Calculated properties

At the RPBE//rev-vdW-DF2 level, an adlayer of dmap on Ni/Si-terminated NiSi(010) (axes b < a < c) (1.16 nm² cell, dmap: 1-dimethylamino-2-propoxide) (remark: not checked against measurements) shows a mean formation energy per adsorbate (0.9 per nm², against CH4(g), H2O(g), NH3(g) and H2(g)) of 5.02 eV, a mean formation energy per adsorbate (1.7 per nm², against CH4(g), H2O(g), NH3(g) and H2(g)) of 5.36 eV, a mean formation energy per adsorbate (2.6 per nm², against CH4(g), H2O(g), NH3(g) and H2(g)) of 5.47 eV, a mean formation energy per adsorbate (3.5 per nm², against CH4(g), H2O(g), NH3(g) and H2(g)) of 5.80 eV and a mean formation energy per adsorbate (4.3 per nm², against CH4(g), H2O(g), NH3(g) and H2(g)) of 6.31 eV.
At the RPBE//rev-vdW-DF2 level, an adlayer of atomic N on Al-terminated D023-ZrAl3(110) (in-plane cell area 1.47 nm²) (remark: not checked against measurements; the surface itself rearranges; lies above a mixture of thinner and denser layers in rev-vdW-DF2) shows a mean formation energy per adsorbate (4.1 per nm², against N2(g)) of -0.76 eV and a mean formation energy per adsorbate (6.1 per nm², against N2(g)) of -0.68 eV.
According to RPBE//rev-vdW-DF2, atomic iodine adsorbed as a layer on Al/Ir-terminated IrAl(110) (in-plane cell area 1.02 nm²) (remark: not checked against measurements) has a mean formation energy per adsorbate (1.0 per nm², against I2(g)) of -1.33 eV, a mean formation energy per adsorbate (2.0 per nm², against I2(g)) of -1.40 eV, a mean formation energy per adsorbate (2.9 per nm², against I2(g)) of -1.38 eV, a mean formation energy per adsorbate (3.9 per nm², against I2(g)) of -1.41 eV, a mean formation energy per adsorbate (4.9 per nm², against I2(g)) of -1.22 eV and a mean formation energy per adsorbate (5.9 per nm², against I2(g)) of -1.11 eV.
At the rev-vdW-DF2 level, an adlayer of atomic O on Al-terminated Al3Ta(110) (1.4 nm² cell) (remark: not checked against measurements; the surface itself rearranges; lies above a mixture of thinner and denser layers in rev-vdW-DF2; may be far too high, as forms that rebuild the surface were set aside) shows a mean formation energy per adsorbate (17.2 per nm², against O2(g)) of -4.15 eV.
At the optB88-vdW//rev-vdW-DF2 level, an adlayer of acac on Ru/Si-terminated CsCl-type RuSi(110) (1.7 nm² cell, acac: acetylacetonate) (remark: not checked against measurements; the surface itself rearranges; a forced packing, past saturation) shows a mean formation energy per adsorbate (4.7 per nm², against CH4(g), H2O(g) and H2(g)) of 5.24 eV.
According to optB88-vdW//rev-vdW-DF2, the SiF adlayer on the Si/Ti-terminated C54-TiSi<sub>2</sub>(131) surface (a < b < c) (in-plane cell area 1.11 nm²) (remark: not checked against measurements; at best metastable in rev-vdW-DF2) has a mean formation energy per adsorbate (0.9 per nm², against HF(g), SiH4(g) and H2(g)) of -1.90 eV.
At the r²SCAN+rVV10//rev-vdW-DF2 level, an adlayer of iPr-amd on Co/Si-terminated CoSi(100) (1.56 nm² cell, iPr-amd: N,N'-diisopropylacetamidinate) (remark: not checked against measurements; the slab's lower magnetic state isn't used) shows a mean formation energy per adsorbate (0.6 per nm², against CH4(g), NH3(g) and H2(g)) of 5.39 eV, a mean formation energy per adsorbate (1.3 per nm², against CH4(g), NH3(g) and H2(g)) of 5.37 eV and a mean formation energy per adsorbate (1.9 per nm², against CH4(g), NH3(g) and H2(g)) of 5.71 eV.
According to RPBE//rev-vdW-DF2, SiCl adlayer on the Mo(110) surface (in-plane cell area 1.12 nm²) (remark: the surface itself rearranges; at best metastable in rev-vdW-DF2; a forced packing, past saturation) has a mean formation energy per adsorbate (14.3 per nm², against SiH4(g), HCl(g) and H2(g)) of 0.05 eV.